First-principles data

Compound; Symmetry; System; Theory; Remark; Result
h-BN; P63/mmc, No. 194; B_N–Al_B complex, at the measured lattice, charge +2, atom: N with 4 B at 1.54 to 1.63 Å, 1.6 Å from the defect; r2SCAN ΔSCF; such values missed their lab check; "N 1s core-level shift relative to the perfect crystal 3.09 eV; N 1s BE shift due to initial-state effects, relative to the perfect lattice 3.31 eV; ΔEB(N 1s) due to final-state effects (vs. the pristine host) -0.22 eV"
clean Ta(110); -; "N atom (in C6H18N3Ti; bonded to 2 C and Ti) of the adsorbed product of the step Ti(NMe2)4 → Ti(NMe2)3* + NMe2*, areal coverage of 0.81 per square nanometer"; RPBE ΔSCF on r2SCAN+rVV10 geometries; "not checked against measurements; the product may have lower forms"; N 1s BE shift vs. N bonded to 2 C and Ti in Ti(NMe2)4(g) (adsorbate-free surface WF added) -0.08 eV
epitaxial Al0.25Ga0.75N constrained to the in-plane lattice of its GaN(0001) substrate; -; "N atom (bonded to 3 Ga at 1.86 to 2.02 Å and 1 Al at 1.91 Å; 3.2 Å from the defect's centre; 6.0 Å into the Al0.25Ga0.75N from the interface at the Ga face (0001) of GaN) at an N vacancy (charge +3; 6.1 Å into the Al0.25Ga0.75N from the interface at the Ga face (0001) of GaN) in a stack"; PBEsol ΔSCF on HSE06 geometries; "atoms' shifts narrowly missed their lab check; one small model of the interface; the alloy is an ordered stand-in; includes this model's interface dipole"; "shift in the nitrogen 1s core-electron binding energy from its mean inside the pristine GaN 1.06 eV; N 1s initial-state shift with respect to the average binding energy in the interior of the GaN without the defect 1.07 eV; ΔEB(N 1s), final-state component, referred to the average line inside the GaN in the defect-free structure -0.01 eV"
clean Pt(111); -; "N atom (in C6H18HfN3; bonded to 2 C and Hf; one of 2 alike) of the adsorbed product of the step Hf(NMe2)4 → Hf(NMe2)3* + NMe2*, areal coverage of 0.94 per square nanometer"; PBEsol ΔSCF on r2SCAN+rVV10 geometries; "not checked against measurements; the program warned about the relaxation's electronic state; the product may have lower forms"; N 1s CLS (reference: N bonded to 2 C and Hf in gaseous Hf(NMe2)4, adsorbate-free surface WF added) 0.39 eV
AlN; -; V_Al–Sc_Al complex, charge -3, atom: N with 3 Al at 1.78 to 2.32 Å and 1 Sc at 1.94 Å, 1.9 Å from the defect; PBEsol ΔSCF on r2SCAN geometries; such values missed their lab check; N 1s core-level shift relative to the perfect crystal -2.75 eV
GaN; -; point defect Os_Ga, charge +1, atom: N with 1 Os at 1.96 Å and 3 Ga at 1.98 to 1.99 Å, 2.0 Å from the defect; PBEsol ΔSCF on r2SCAN geometries; such values missed their lab check; N 1s core-level shift relative to the perfect crystal 0.90 eV
bare GaAs(110); -; N atom (bonded to H and 2 Si, and to Ga of the surface) of intact adsorbed SiMe3(NHSiMe3), coverage 0.74 per nm²; PBEsol ΔSCF on r2SCAN+rVV10 geometries; not checked against measurements; N 1s core-level shift with respect to N with H and 2 Si neighbors in free SiMe3(NHSiMe3) 0.48 eV
(0001)-oriented wurtzite-phase ZnO, surface-hydroxylated to 5.6 bridging OH groups/nm²; -; "N atom (in C4H12InN2; bonded to 2 C and In, and to Zn of the surface) of the adsorbed product of the step O-H* + In(NMe2)3 → O-In(NMe2)2* + HNMe2, areal coverage of 0.92 per square nanometer"; PBEsol ΔSCF on r2SCAN+rVV10 geometries; "not checked against measurements; the slab has an unscreened polarization field; the product may have lower forms"; core-level N 1s binding-energy shift (relative to N bonded to 2 C and In in gaseous In(NMe2)3) -1.85 eV
SiO2/GaN stack with interfaces on the polar GaN faces; -; "N atom (bonded to 1 H at 1.01 Å and 3 Ga at 1.93 to 1.95 Å; bonded to the added H; 0.9 Å into the GaN from the interface at the N face (000-1) of GaN) at interstitial H (charge +1; 0.1 Å into the amorphous SiO2 from the interface at the N face (000-1) of GaN) in a stack"; PBEsol ΔSCF on HSE06 geometries; "atoms' shifts narrowly missed their lab check; one small model of the interface"; "shift in the nitrogen 1s core-electron binding energy from its mean inside the pristine GaN 1.03 eV; N 1s initial-state shift with respect to the average binding energy in the interior of the GaN without the defect 0.44 eV; ΔEB(N 1s), final-state component, referred to the average line inside the GaN in the defect-free structure 0.59 eV"
clean (101)-oriented anatase-type TiO2 surface; -; N atom (bonded to 2 H and C, and to Ti of the surface) of intact adsorbed aniline, areal coverage of 0.86 per square nanometer; r2SCAN ΔSCF on r2SCAN+rVV10 geometries; not checked against measurements; "N 1s core-level shift with respect to N bound to 2 H and C in gaseous aniline 0.40 eV; initial-state part of the N 1s shift (relative to N bonded to 2 H and C in gaseous aniline) 1.86 eV; final-state (screening) part of the N 1s shift (relative to N bonded to 2 H and C in gaseous aniline) -1.46 eV"
Si3N4 on Si(001); -; "N atom (bonded to 2 Si at 1.63 to 1.65 Å with an angle of 133°; 2.9 Å from the defect's centre; 0.3 Å into the amorphous Si3N4 from the interface) at interstitial H (charge +1; 2.2 Å into the Si from the interface) in a stack"; PBEsol ΔSCF on HSE06 geometries; "atoms' shifts narrowly missed their lab check; one small model of the interface"; "EB(N 1s, with defect) − EB(N 1s, same atom without defect) 0.67 eV; N 1s chemical shift due to initial-state effects, relative to the same atom in the defect-free system 0.64 eV; screening part of the defect-induced N 1s core-level shift (same atom, with vs. without the defect) 0.03 eV"
(101) facet of SiO2 in the α-cristobalite phase capped with 4.9 F per nm²; -; "N atom (in C2H6N; bonded to 2 C, and to Si of the surface) of reacted ZrCp(NMe2)3 (split into C9H17FN2Zr (with F from the slab, with no bond to the surface) and C2H6N (on Si)), areal coverage of 0.61 per square nanometer"; PBEsol ΔSCF on r2SCAN+rVV10 geometries; "not checked against measurements; other products may be lower"; N 1s core-level shift (CLS) vs. gas-phase CpZr(NMe2)3 N bonded to 2 C and Zr, mean of 3 alike atoms 1.65 eV
F-terminated Si(100)-(2×1) (one F per dimer atom); -; N atom (bonded to 2 C and Ta, and to Si of the surface) of intact adsorbed Ta(NMe2)5, areal coverage of 0.85 per square nanometer; HSE06 ΔSCF on r2SCAN+rVV10 geometries; "not checked against measurements; at best metastable, as a reacted form is lower"; core-level N 1s binding-energy shift relative to N bonded to 2 C and Ta in gaseous Ta(NMe2)5, a mean over 5 such atoms 2.29 eV
amorphous InGaZnO4 with 6.9 OH per nm²; -; "N atom (in C12H33N4Zr; bonded to 2 C and Zr, and to Ga of the surface) of reacted Zr(NEtMe)4 (turned into C12H33N4Zr (with H from the slab, on Ga and O)), coverage 0.43 per nm²"; PBEsol ΔSCF on r2SCAN+rVV10 geometries; "not checked against measurements; one small patch, and a learned potential made the glass; the surface is metastable, as it has a lower form; other products may be lower"; shift in nitrogen 1s binding energy from that of nitrogen bonded to 2 C and Zr in gaseous tetrakis(ethylmethylamino)zirconium 0.28 eV
amorphous HfO2 between TiN(001) electrodes; -; "N atom (bonded to 6 Ti at 2.08 to 2.11 Å; 3.0 Å from the defect's centre; 2.1 Å into the electrode from the electrode's other outer plane) at O on N's site (4.2 Å into the electrode from the electrode's outer plane) in a stack"; LAK ΔSCF on r2SCAN geometries; "atoms' shifts narrowly missed their lab check; one small model of the interface; the stack has a lower, rebuilt form"; EB(N 1s, with defect) − EB(N 1s, same atom without defect) 0.08 eV
gaseous ethyldimethylamine (NEtMe2); -; N atom (bonded to 3 C), one molecule in free space; CCSD(T) with a fixed core hole on r2SCAN+rVV10 geometries; -; N 1s BE shift from N with 3 bonded H neighbors in NH3 vapor -0.95 eV
β-Si3N4(0001) surface with 6.0 NH2 and 6.0 NH groups per nm²; -; "N atom (in Cl3H3N2W; bonded to H, N and W) of the adsorbed product of the step N-WCl4* + N2H4 → N-WCl3(NHNH2)* + HCl (earlier: WCl5 binds at N-H and loses Cl as HCl), areal coverage of 0.67 per square nanometer"; r2SCAN ΔSCF on r2SCAN+rVV10 geometries; "not checked against measurements; the product may have lower forms"; "N 1s core-level shift with respect to N bound to 2 H and another N in gaseous N2H4 -3.63 eV; N 1s chemical shift in the initial-state approximation, referenced to nitrogen bonded to 2 H and one N in the free N2H4 molecule -0.82 eV; final-state contribution to the N 1s core-level shift relative to N bonded to 2 H and N in gas-phase N2H4 -2.81 eV"
bare MgO(100); -; "N atom (bonded to 2 C and Sn, and to Mg of the surface; one of 3 alike) of intact adsorbed Sn(NMe2)4, coverage 0.71 per nm²"; PBEsol ΔSCF on r2SCAN+rVV10 geometries; not checked against measurements; XPS chemical shift of N 1s relative to nitrogen bonded to 2 C and Sn in gaseous tetrakis(dimethylamino)tin -0.65 eV
(2×2)-O_hcp/Ru(0001) at θ_O = 0.25; -; "N atom (bonded to 2 C and Ta; one of 5 alike) of intact adsorbed Ta(NMe2)5, areal coverage of 0.99 per square nanometer"; r2SCAN ΔSCF on r2SCAN+rVV10 geometries; "not checked against measurements; the hole is probably overscreened in this small cell"; "core-level N 1s binding-energy shift (relative to N bonded to 2 C and Ta in gaseous Ta(NMe2)5, a mean over 5 such atoms, after adding the adsorbate-free surface's work function) 0.16 eV; final-state (screening) part of the N 1s shift (relative to N bonded to 2 C and Ta in gaseous Ta(NMe2)5, a mean over 5 such atoms, after adding the adsorbate-free surface's work function) -1.64 eV"
a-HfO2 (6.7 OH/nm²); -; "N atom (in C11H24HfN3; bonded to H, 2 C and Hf; donating an H bond to O) of reacted HfCp(NMe2)3 (split into C9H17HfN2 (on O) and C2H7N (with H from the slab, with no bond to the surface)), areal coverage of 0.84 per square nanometer"; HSE06 ΔSCF on r2SCAN+rVV10 geometries; "not checked against measurements; one small patch, and a learned potential made the glass; other products may be lower"; N 1s CLS referenced to N bonded to 2 C and Hf in free CpHf(NMe2)3, average of 3 like atoms 0.64 eV
SiO2 on the Si3N4 substrate; -; "N atom (bonded to 3 Si at 1.71 to 1.78 Å; 3.2 Å from the defect's centre; 0.8 Å into the amorphous SiO2 from the interface) at an N vacancy with added Cl (charge 0; 1.9 Å into the amorphous SiO2 from the interface) in a stack"; r2SCAN ΔSCF on HSE06 geometries; "atoms' shifts narrowly missed their lab check; one small model of the interface; atoms move off their sites"; EB(N 1s, with defect) − EB(N 1s, same atom without defect) 1.09 eV
Si3N4 on the polar faces of Al0.25Ga0.75N; -; "N atom (bonded to 1 H at 1.03 Å, 2 Si at 1.90 to 1.91 Å and 1 Ga at 2.12 Å; 4.0 Å from the defect's centre; 1.4 Å into the amorphous Si3N4 from the interface at the metal face (0001) of Al0.25Ga0.75N) at a Ga dangling bond (backed by three N) (charge +1; 1.1 Å into the Al0.25Ga0.75N from the interface at the metal face (0001) of Al0.25Ga0.75N) in a stack"; r2SCAN ΔSCF on HSE06 geometries; "atoms' shifts narrowly missed their lab check; one small model of the interface"; EB(N 1s, with defect) − EB(N 1s, same atom without defect) 0.47 eV
a-Ta2O5 (4.7 OH/nm²); -; "N atom (in C6H17HfN2O; bonded to 2 C and Hf; one of 2 alike) of the adsorbed product of the step O-Hf(NEtMe)3* + H2O → O-Hf(NEtMe)2(OH)* + HNEtMe (earlier: Hf(NEtMe)4 binds at O-H and loses NEtMe as HNEtMe), areal coverage of 0.79 per square nanometer"; r2SCAN ΔSCF on r2SCAN+rVV10 geometries; "not checked against measurements; one small patch, and a learned potential made the glass; the surface is metastable, as it has a lower form; the product may have lower forms"; "binding-energy offset of the N 1s photoemission line from that of N bonded to one Hf and 2 C in Hf(NMeEt)4 gas -0.68 eV; initial-state contribution to the N 1s core-level shift relative to N bonded to 2 C and Hf in gas-phase Hf(NEtMe)4 0.05 eV; N 1s final-state shift vs. N bonded to 2 C and Hf in TEMAHf vapor -0.73 eV"
clean Cu(100); -; "N atom (in N2; bonded to N) of reacted N2O (split into N2 (on Cu) and O (on Cu)), areal coverage of 0.99 per square nanometer"; r2SCAN ΔSCF on r2SCAN+rVV10 geometries; "not checked against measurements; other products may be lower"; "core-level N 1s binding-energy shift (relative to N bonded to N and O in gaseous N2O, after adding the adsorbate-free surface's work function) -8.34 eV; initial-state part of the N 1s shift (relative to N bonded to N and O in gaseous N2O, after adding the adsorbate-free surface's work function) -2.84 eV; final-state (screening) part of the N 1s shift (relative to N bonded to N and O in gaseous N2O, after adding the adsorbate-free surface's work function) -5.50 eV"
Si3N4/GaN stack with interfaces on the polar GaN faces; -; "N atom (bonded to 4 Ga at 1.94 to 2.08 Å; 3.1 Å from the defect's centre; 6.0 Å into the GaN from the interface at the N face (000-1) of GaN) at an N vacancy (charge -1; 6.0 Å into the GaN from the interface at the N face (000-1) of GaN) in a stack"; PBEsol ΔSCF on HSE06 geometries; "atoms' shifts narrowly missed their lab check; one small model of the interface"; "EB(N 1s, with defect) − EB(N 1s, same atom without defect) -0.43 eV; N 1s chemical shift due to initial-state effects, relative to the same atom in the defect-free system -0.25 eV; screening part of the defect-induced N 1s core-level shift (same atom, with vs. without the defect) -0.18 eV"
GaN(0001) with an overlayer of Al2O3; -; "N atom (bonded to 4 Ga at 1.94 to 2.06 Å; 2.3 Å from the defect's centre; 1.4 Å into the GaN from the interface at the Ga face (0001) of GaN) at interstitial H (charge -1; 2.7 Å into the GaN from the interface at the Ga face (0001) of GaN) in a stack"; PBEsol ΔSCF on HSE06 geometries; "atoms' shifts narrowly missed their lab check; one small model of the interface; the glass has partly ordered"; "shift in the nitrogen 1s core-electron binding energy from its mean inside the pristine GaN -0.46 eV; N 1s initial-state shift with respect to the average binding energy in the interior of the GaN without the defect -0.40 eV; ΔEB(N 1s), final-state component, referred to the average line inside the GaN in the defect-free structure -0.06 eV"
clean Mo(110); -; N atom (bonded to H and 2 C, and to Mo of the surface) of intact adsorbed HNEtMe, areal coverage of 0.89 per square nanometer; PBEsol ΔSCF on r2SCAN+rVV10 geometries; not checked against measurements; core-level N 1s binding-energy shift (relative to N bonded to H and 2 C in gaseous HNEtMe, after adding the adsorbate-free surface's work function) -0.06 eV
bare, distorted (100) surface of cubic TaN; -; "N atom (bonded to 2 C and Si, and to Ta of the surface; one of 2 alike) of intact adsorbed SiH(NMe2)3, areal coverage of 0.65 per square nanometer"; PBEsol ΔSCF on r2SCAN+rVV10 geometries; "not checked against measurements; the thin slab distorts; the surface is metastable, as it has a lower form; the slab is probably too thin, so it may be 0.4 eV off; the hole is probably overscreened in this small cell"; work-function-corrected N 1s BE shift (adsorbate-free surface Φ added) relative to N coordinated to 2 C and one Si in tris(dimethylamino)silane (TDMAS) vapor -0.86 eV
clean (-111) face of ZrO2 in the monoclinic phase; -; N atom (bonded to 2 C and Si) of intact adsorbed SiH(NMe2)3, areal coverage of 0.75 per square nanometer; PBEsol ΔSCF on r2SCAN+rVV10 geometries; not checked against measurements; N 1s XPS chemical shift vs. gas-phase SiH[N(CH3)2]3 (N bonded to 2 C and Si) -0.70 eV
Ir(111), with a quarter layer of O in fcc hollows (2×2); -; "N atom (in C2H7NSi; bonded to 2 C and Si, and to Ir of the surface) of reacted SiH3(NMe2) (split into C2H7NSi (on Ir and O), H (on Ir) and OH (with O from the slab, with no bond to the surface)), coverage 0.98 per nm²"; RPBE ΔSCF on r2SCAN+rVV10 geometries; "not checked against measurements; other products may be lower"; core-level N 1s binding-energy shift (relative to N bonded to 2 C and Si in gaseous SiH3(NMe2), after adding the adsorbate-free surface's work function) -0.15 eV
HfZrO4; Pc, No. 7; Y_Hf–N_O complex, polar orthorhombic phase, Hf and Zr in alternate (001) planes, charge +2, on the O site with 2 Zr at 2.04 to 2.16 Å and 1 Hf at 2.13 Å, atom: N with 2 O at 1.46 to 1.48 Å and 2 Zr at 2.12 to 2.28 Å, part of the defect; PBEsol ΔSCF on r2SCAN geometries; such values missed their lab check; N 1s core-level shift with respect to N_O in the -1 charge state 5.93 eV
sandwich of non-crystalline Al2O3 between TiN(001) slabs (oxygen content raised by 5.2 atoms per nm²); -; "N atom (bonded to 5 Ti at 2.07 to 2.20 Å; 3.1 Å from the defect's centre; in the electrode's outer plane) at N on O's site (1.9 Å into the amorphous Al2O3 from the electrode's outer plane) in a stack"; LAK ΔSCF on r2SCAN geometries; "atoms' shifts narrowly missed their lab check; one small model of the interface; the stack has a lower, rebuilt form"; EB(N 1s, with defect) − EB(N 1s, same atom without defect) -0.15 eV